DFT results

compound; system; functional; remark; Zn-C distance in the transition state (breaking bond) [Å]; magnitude of the transition state's imaginary frequency (rigid slab) [cm-1]; net Bader charge on the adsorbate in the transition state [e]; zero-point correction to the forward barrier [eV]
reaction Zn(Me-amd)(C2H5)* → Zn(Me-amd)* + C2H5* on Ir(111); Me-amd: N,N'-dimethylacetamidinate; rev-vdW-DF2; an earlier saddle may be higher; 2.78; 31; 0.07; 0.02